DFT results

- Sn3Si4Ge7 in R3, rhombohedral, neutral germanium-site vacancy (site 2 of 3), 28 atoms per supercell, pure elements as reference: GGA-PBEsol (remark: doubtful: a label or description may not fit the structure that was computed) defect formation energy 2.6 eV
- NbNi2Te2Se in P-1, neutral Se-on-Nb antisite, 36-atom cell, from the pure elements: HSE (remark: doubtful: it includes the strain energy of another functional's geometry) defect formation energy 3.4 eV
- Ca2Zn4InGa3 in P-4m2, neutral Zn vacancy (site 3 of 3), 30-atom cell, from the pure elements: PET-OMAD-S (machine-learned potential) defect formation energy 0.7 eV
- HfZrGa6 in P4/mmm, tetragonal, neutral gallium-site vacancy (next to 8 Ga and 4 Hf), 32 atoms per supercell, pure elements as reference: r²SCAN defect formation energy 0.1 eV
- YGe2TaO8 in I-4m2, tetragonal, neutral oxygen-site vacancy (site 1 of 2), 36 atoms per supercell, pure elements as reference: DFT-LDA (remark: doubtful: it includes the strain energy of another functional's geometry) defect formation energy 3.7 eV
- NbMoCo4 in P-6m2, neutral Nb vacancy, 36-atom cell, from the pure elements: PET-OMat-S (machine-learned potential) defect formation energy 3.1 eV
- Ba2OsInO6 in Fm-3m, neutral O vacancy, 40-atom cell, from the pure elements: GGA-PBEsol (remark: not the ground state) defect formation energy 4.1 eV
- CaSnBr4 in C2/m, monoclinic, neutral calcium interstitial, 36 atoms per supercell, pure elements as reference: r2SCAN+rVV10 defect formation energy -2.1 eV
- GaAlAs2 in P3m1, trigonal, neutral aluminum-site vacancy (site 3 of 3), 36 atoms per supercell, pure elements as reference: PET-OMat-S (machine-learned potential) defect formation energy 3.7 eV
- Pt2NiCu5 in Pmmm, orthorhombic, neutral copper-site vacancy (site 3 of 4), 32 atoms per supercell, pure elements as reference: GGA-PBEsol defect formation energy 1.5 eV
- In6AlP6As in R3m, rhombohedral, neutral lithium in an interstitial position, 42 atoms per supercell, pure elements as reference: DFT-LDA (remark: doubtful: it includes the strain energy of another functional's geometry) defect formation energy -0.3 eV
- ullmannite-type IrBiTe, neutral iridium-site vacancy, 48 atoms per supercell, pure elements as reference: PET-OMat-S (machine-learned potential) defect formation energy 1.4 eV